Relaxed structures from a DFT study of an As vacancy near the interface of Al2O3 on In0.5Ga0.5As(110)

They can include metastable forms and reference structures, such as a clean host or a free molecule. Learned potentials proposed many of the starting structures, and made any amorphous part.

A periodic cell (Al120As107Ga60H8In48O180, charge +1), relaxed in HSE06:
523
Lattice="11.849 12.4576 0 -11.849 12.4576 0 0.4713 -0.3127 30.4117" pbc="T T T"
As 1.655 4.139 0.173
As 1.65 8.235 0.196
As -4.47 8.257 0.204
As 7.37 8.257 0.189
As 1.678 16.596 0.156
As 1.66 20.688 0.195
As -10.196 12.439 0.311
As 1.657 12.45 0.313
As -4.023 16.593 0.427
As 7.83 16.589 0.437
Ga 3.115 6.192 0.496
Ga 3.131 18.651 0.499
Ga -2.759 14.362 0.649
Ga -2.932 6.446 0.677
Ga -2.882 10.02 0.736
Ga 8.959 10.017 0.732
Ga 9.093 14.359 0.658
Ga -2.938 18.907 0.664
Ga -9.09 10.299 0.829
Ga 2.749 10.305 0.832
As -4.076 12.275 0.836
As 7.772 12.274 0.842
Ga -9.072 14.56 0.865
Ga 2.79 14.565 0.881
H -3.25 12.292 2.109
H 8.599 12.286 2.115
In 0.253 4.132 2.396
In 0.302 8.22 2.445
In 0.258 16.593 2.364
In 0.306 20.676 2.441
In -5.754 8.211 2.495
In 6.08 8.213 2.476
In -11.651 12.355 2.497
In 0.199 12.368 2.497
In -5.71 16.625 2.498
In 6.151 16.623 2.517
As -1.326 2.029 2.636
As -1.38 6.199 2.575
As 4.463 6.167 2.589
As -1.362 10.247 2.644
As -7.405 10.258 2.614
As 4.436 10.265 2.615
As -1.329 14.496 2.626
As -7.357 14.573 2.606
As 4.496 14.576 2.637
As 4.476 18.624 2.594
As -1.381 18.658 2.554
As -1.369 22.696 2.639
In -5.974 12.397 2.701
In 5.876 12.399 2.709
As 1.718 4.11 4.622
As -4.176 8.239 4.61
As 1.77 8.221 4.625
As 7.659 8.241 4.586
As -10.086 12.385 4.621
As 1.757 12.404 4.627
Ga -2.815 14.475 4.644
As -4.156 16.565 4.61
As 1.727 16.576 4.586
As 7.703 16.561 4.633
Ga -2.782 18.644 4.629
As 1.773 20.672 4.622
Ga 3.148 6.145 4.664
Ga -2.773 6.182 4.657
Ga -8.733 10.295 4.701
Ga -2.816 10.314 4.66
Ga 3.101 10.311 4.697
Ga 9.028 10.311 4.657
As -4.212 12.399 4.668
As 7.639 12.402 4.677
Ga -8.754 14.502 4.669
Ga 3.103 14.513 4.705
Ga 9.045 14.474 4.659
Ga 3.165 18.608 4.671
As -1.429 2.011 6.729
In 0.16 4.089 6.744
As -1.423 6.165 6.746
As 4.487 6.154 6.734
In -5.721 8.214 6.731
In 6.072 8.232 6.675
In 0.145 8.252 6.672
As -7.327 10.299 6.735
As -1.444 10.337 6.717
As 4.51 10.333 6.724
In -11.676 12.399 6.701
In 0.155 12.411 6.694
As -7.357 14.476 6.706
As -1.45 14.475 6.718
In -5.755 16.547 6.695
In 0.147 16.552 6.674
In 6.116 16.556 6.729
As -1.441 18.631 6.712
As 4.508 18.617 6.743
In 0.15 20.703 6.671
As -1.439 22.788 6.704
In -5.765 12.398 6.773
In 6.096 12.423 6.79
As 4.492 14.494 6.767
Ga 3.057 6.167 8.749
As 7.679 8.237 8.747
As -4.103 8.198 8.819
As 1.733 8.266 8.761
Ga -8.739 10.327 8.762
Ga -2.811 10.325 8.785
Ga 3.114 10.337 8.759
Ga 9.032 10.322 8.758
As -10.099 12.412 8.789
As 1.743 12.411 8.781
Ga -8.724 14.507 8.759
Ga -2.806 14.469 8.802
Ga 3.103 14.497 8.827
Ga 9.097 14.496 8.829
As 7.703 16.544 8.827
As -4.165 16.552 8.782
As 1.722 16.559 8.78
Ga -2.796 18.622 8.792
Ga 3.103 18.629 8.775
As 1.736 20.709 8.758
As 1.717 4.088 8.88
Ga -2.707 6.109 8.874
As -4.185 12.404 8.851
As 7.707 12.426 8.85
As 4.508 6.165 10.772
In 0.123 8.224 10.824
In 6.105 8.27 10.827
As -7.336 10.318 10.795
As -1.454 10.322 10.847
As 4.524 10.353 10.785
In 11.956 12.354 10.846
As -7.396 14.52 10.832
As 4.491 18.629 10.82
In 0.155 20.7 10.846
As -1.486 22.747 10.822
As -1.373 2.06 10.914
In -5.751 8.23 10.854
In -5.816 12.439 10.919
In 0.154 12.402 10.86
In 6.087 12.454 10.908
As -1.453 14.475 10.888
As 4.467 14.498 10.913
In -5.744 16.526 10.865
In 0.155 16.538 10.883
In 6.084 16.558 10.89
As -1.441 18.618 10.881
As -1.259 6.004 10.974
In 0.508 3.92 11.274
Ga 3.404 6.643 12.847
Ga -2.916 10.341 12.845
Ga 3.209 10.428 12.849
Ga 8.937 10.356 12.84
Ga -2.778 6.14 12.931
As 7.632 8.228 12.948
As 1.743 8.392 12.892
Ga -8.67 10.307 12.853
As -10.138 12.307 12.901
As 1.765 12.422 12.936
Ga 9.03 14.514 12.926
In -9.138 14.789 12.858
Ga -2.821 18.627 12.949
Ga 3.134 18.63 12.871
As 1.772 20.707 12.901
As -4.182 8.2 12.958
As -4.25 12.444 13.008
As 7.636 12.468 13.014
Ga -2.84 14.476 12.959
Ga 3.14 14.494 13.022
As -4.212 16.565 12.987
As 1.775 16.562 12.955
As 7.638 16.572 13.01
As -1.57 10.279 14.864
As -7.25 10.398 14.863
As 4.628 10.43 14.855
In 0.016 12.339 14.881
In 11.885 12.321 14.876
In 0.114 20.793 14.929
As -1.58 22.755 14.863
As -1.342 2.07 14.974
As -1.352 6.14 15.016
As 4.385 6.162 14.991
In -5.818 8.219 15.028
In 6.032 8.244 15.035
In 0.139 8.339 14.979
As -1.381 14.502 14.975
In 0.202 16.559 15.038
As -1.4 18.638 14.996
As 4.403 18.631 14.984
As -7.474 14.536 15.086
In -5.816 16.522 15.079
In 6.03 16.56 15.115
As 4.476 14.481 15.164
In -5.656 12.502 15.265
In 6.27 12.496 15.29
Ga -0.131 4.082 15.399
Ga 2.579 6.483 16.68
Ga -8.8 10.303 16.732
Ga 3.091 10.381 16.729
Ga 2.624 18.915 16.691
Ga -2.937 10.286 16.927
Ga 8.926 10.275 16.925
As -10.208 12.367 16.916
As 1.638 12.391 16.915
Ga -2.83 6.032 17.04
Ga -9.026 14.485 16.999
Ga 2.816 14.513 17.033
As -3.943 16.32 16.959
As 7.93 16.298 16.981
Ga -2.828 18.498 17.003
As 1.393 20.953 17.136
As 1.442 4.273 17.219
As -4.268 8.08 17.17
As 7.572 8.081 17.171
As 1.443 8.559 17.159
Ga -2.28 14.243 17.284
Ga 9.626 14.237 17.337
As 1.491 16.724 17.325
As -4.07 12.469 17.412
As 7.832 12.465 17.429
H -7.845 10.429 17.992
H 4.068 10.516 17.971
H -4.749 16.461 18.232
O 3.536 6.591 18.337
O -1.537 9.989 18.29
H 7.142 16.454 18.264
O 3.581 19.092 18.336
O -1.531 22.454 18.293
O -1.068 15.266 18.449
O -1.016 2.843 18.482
O -1.899 5.551 18.883
O -8.47 13.925 18.889
O 3.39 13.91 18.909
O -1.893 17.997 18.85
O -1.391 12.931 19.03
O 10.482 12.96 19.022
Al -0.529 4.463 19.148
O -6.875 16.514 19.149
Al -0.538 16.878 19.082
Al -0.884 11.336 19.216
Al 10.964 11.351 19.215
O 4.969 16.518 19.151
Al -9.761 12.6 19.287
Al 2.091 12.592 19.29
Al 3.803 5.279 19.442
Al 3.78 17.739 19.414
Al 3.833 7.837 19.558
Al -4.828 8.443 19.625
Al 7.024 8.44 19.616
O -6.7 9.022 19.58
O 5.136 9.015 19.561
Al 3.845 20.304 19.58
Al -2.131 9.103 19.725
O -3.821 9.874 19.681
O 8.031 9.87 19.688
O 0.775 11.171 19.726
Al -2.125 21.563 19.726
O 0.775 23.645 19.73
O -3.11 7.663 19.889
O -3.1 20.116 19.865
Al -0.68 1.827 19.981
Al -0.698 14.267 19.955
Al -7.838 15.136 19.995
Al 4.007 15.139 20.007
O -5.599 11.561 20.075
O 6.249 11.564 20.064
O 2.748 4.082 20.21
O -8.667 11.275 20.241
O 3.178 11.256 20.235
O 2.763 16.54 20.24
O 1.101 1.362 20.283
Al -2.88 6.032 20.276
O 2.269 8.343 20.338
Al -7.011 10.609 20.332
Al 4.838 10.604 20.316
O 1.091 13.81 20.272
Al -2.86 18.484 20.251
O 2.279 20.826 20.344
O 0.675 5.678 20.389
O -5.924 14.748 20.419
O 5.922 14.753 20.429
Al -5.614 16.463 20.407
Al 6.219 16.47 20.415
O 0.703 18.165 20.421
O -4.525 5.382 20.547
O 4.519 6.512 20.517
Al 1.862 10.089 20.526
O -4.512 17.836 20.538
O 4.499 18.959 20.532
Al 1.865 22.565 20.53
O -0.581 8.529 20.658
O -0.924 16.058 20.73
O -0.579 21 20.665
O -0.929 3.603 20.766
O -1.796 10.726 20.766
O 10.054 10.744 20.762
Al -3.777 11.187 20.775
Al 8.072 11.191 20.772
Al -5.549 13.125 20.771
Al 6.294 13.127 20.769
Al 0.759 7.377 20.89
Al 0.774 19.854 20.904
O -3.821 12.97 21.117
O 8.026 12.973 21.114
O -5.177 7.944 21.396
O 6.681 7.946 21.385
Al 1.639 4.601 21.491
Al 1.644 17.074 21.498
Al 5.927 6.32 21.606
Al 5.91 18.778 21.614
O -1.195 13.643 21.684
O 10.651 13.64 21.688
O -8.314 14.61 21.677
O 3.529 14.598 21.685
Al 1.849 1.779 21.811
Al 1.838 14.242 21.799
O -2.047 5.923 21.887
O -6.427 16.961 21.908
O 5.42 16.96 21.924
O -2.034 18.384 21.869
Al -0.682 9.936 21.974
Al -0.685 22.402 21.975
O 1.175 9.945 22.146
O -6.893 10.182 22.106
O 4.962 10.178 22.091
O -6.635 12.865 22.078
O 5.214 12.86 22.078
O 1.174 22.417 22.15
Al -2.849 13.856 22.233
Al 8.994 13.854 22.238
Al -1.649 16.65 22.24
Al -1.667 4.191 22.267
O -4.111 10.473 22.402
O 7.741 10.476 22.398
O 1.126 3.196 22.526
Al 6.436 9.252 22.544
O 1.119 15.657 22.521
Al -5.419 9.25 22.555
O -3.116 15.589 22.606
O 8.723 15.584 22.619
O 2.608 5.435 22.7
O 0.55 7.049 22.694
O 2.602 17.892 22.728
O 0.556 19.539 22.712
Al -1.234 7.139 23.013
O -10.451 12.954 22.969
O 1.398 12.957 22.965
Al -7.044 14.421 23.003
Al 4.801 14.416 23.007
Al -1.231 19.603 23.005
Al -0.398 12.872 23.056
Al 11.45 12.873 23.062
O 5.18 6.584 23.171
O -1.431 8.867 23.183
Al -7.111 11.601 23.241
Al 4.738 11.592 23.234
O 5.176 19.043 23.184
O -1.44 21.332 23.18
Al 4.303 5.023 23.334
O -0.821 11.231 23.29
O 11.024 11.234 23.294
Al 4.299 17.48 23.346
O -0.732 4.376 23.732
Al 1.95 9.657 23.714
O -2.919 12.883 23.711
O 8.927 12.882 23.714
O -0.732 16.84 23.721
Al 1.947 22.12 23.717
O 2.869 8.169 23.817
O 2.873 20.637 23.832
Al 1.948 6.608 23.909
O -5.415 14.414 23.888
O 6.426 14.405 23.895
Al 1.947 19.076 23.921
Al -3.908 11.379 23.957
Al 7.938 11.378 23.957
O -7.589 15.869 24.044
O -8.665 10.898 24.137
O 3.198 10.878 24.131
Al -4.265 15.743 24.112
Al 7.57 15.735 24.125
O 4.26 15.867 24.051
O -5.734 8.726 24.184
O 6.116 8.723 24.172
O -5.609 11.681 24.184
O 6.236 11.671 24.182
O -7.778 13.187 24.161
O 4.069 13.178 24.164
Al 0.451 2.984 24.307
Al 0.45 15.448 24.299
O -0.687 1.553 24.368
Al 4.506 7.644 24.394
O -0.684 14.011 24.363
Al 4.505 20.101 24.409
Al -9.519 13.012 24.495
Al 2.325 13.027 24.491
O -1.736 6.701 24.631
Al -1.141 10.033 24.596
O -4.925 17.2 24.648
O -1.737 19.163 24.622
Al -1.146 22.49 24.597
O 6.917 17.194 24.664
O 3.572 6.017 24.896
O 0.684 9.678 24.908
O 3.575 18.481 24.913
O 0.68 22.14 24.911
O 2.048 2.23 24.96
O -2.99 10.269 24.953
O 8.854 10.267 24.953
O 2.047 14.697 24.962
Al -2.356 13.727 25.225
Al 9.486 13.725 25.231
Al -0.626 5.328 25.271
Al -5.863 13.111 25.276
Al 5.971 13.095 25.283
O -3.042 15.362 25.348
Al -0.628 17.79 25.262
O 0.892 6.39 25.384
O 8.801 15.359 25.357
O 0.889 18.853 25.392
Al -8.168 15.239 25.578
Al 3.681 15.244 25.585
O 0.231 3.832 25.862
Al -5.311 8.493 25.901
Al 6.537 8.495 25.89
O 0.228 16.295 25.855
Al -8.538 11.028 25.979
Al 3.314 11.03 25.968
O -9.808 12.254 26.049
O 2.039 12.254 26.037
O -4.141 12.91 25.951
O 7.701 12.904 25.954
O -4.337 6.999 26.074
O -7.043 8.165 26.126
O 4.803 8.165 26.111
O -4.338 19.46 26.063
Al -2.588 7.021 26.162
Al -2.59 19.482 26.153
O -6.927 11.466 26.299
O 4.924 11.476 26.297
O -6.845 14.255 26.335
O 4.999 14.254 26.341
Al -5.009 17.756 26.278
Al 6.837 17.755 26.293
O -1.084 10.308 26.369
O -1.089 22.769 26.37
Al 3.764 5.607 26.63
Al 3.765 18.067 26.644
O 2.98 3.982 26.733
O 2.979 16.443 26.74
O -1.663 5.639 26.764
O 2.512 9.71 26.813
Al 0.646 9.943 26.765
Al -2.874 10.089 26.78
Al 8.971 10.09 26.779
O -1.667 18.098 26.755
O 2.509 22.165 26.82
Al 0.641 22.402 26.768
O -4.722 9.808 26.912
O 7.122 9.809 26.906
O -1.774 13.86 26.872
O 10.073 13.858 26.877
O 5.357 5.431 27.052
Al 1.169 6.811 27.135
Al -2.879 15.498 27.149
O 5.356 17.888 27.071
Al 1.168 19.271 27.14
Al 8.969 15.496 27.158
Al 1.308 16.122 27.25
Al 1.312 3.661 27.255
O -2.408 8.362 27.282
O -2.412 20.821 27.277
O 2.886 6.959 27.42
O 2.884 19.419 27.433
Al 3.724 8.562 27.502
O -4.135 16.752 27.477
O 7.715 16.75 27.49
Al 3.723 21.021 27.515
O 0.294 8.271 27.577
O 0.29 20.73 27.58
Al -6.099 10.728 27.678
Al 5.748 10.728 27.676
Al -3.934 12.788 27.716
Al 7.911 12.786 27.719
O 0.936 1.97 27.824
Al -10.097 12.769 27.834
Al 1.75 12.771 27.822
O 0.935 14.428 27.816
O 0.735 5.264 27.944
O 0.729 17.722 27.944
O -2.782 11.457 27.971
O 0.492 11.452 27.956
O 9.062 11.455 27.974
O 0.488 23.909 27.958
Al -6.893 13.66 28.08
Al 4.952 13.658 28.084
Al -0.773 1.844 28.235
O -8.459 13.002 28.242
O 3.386 12.995 28.238
Al -0.773 14.304 28.23
O -1.455 3.495 28.306
Al -1 5.198 28.348
O -5.571 12.326 28.287
O 6.274 12.323 28.291
O -3.815 14.435 28.265
O 8.032 14.432 28.272
O -1.456 15.954 28.301
Al -1.006 17.657 28.34
O -7.118 9.579 28.468
O 4.731 9.575 28.458
Al -1.19 8.244 28.616
Al -1.197 20.703 28.612
Al -1.133 11.472 28.777
Al 10.712 11.471 28.778
Al -4.901 15.763 28.854
Al 6.948 15.758 28.865
O -6.42 15.015 29.024
O 5.428 15.009 29.034
O -1.337 6.596 29.346
O -1.344 19.054 29.339
O -1.268 9.804 29.482
O -1.154 13.158 29.491
O 10.693 13.156 29.496
O -1.274 22.261 29.481
H 4.66 5.881 29.757
H 4.681 18.346 29.764
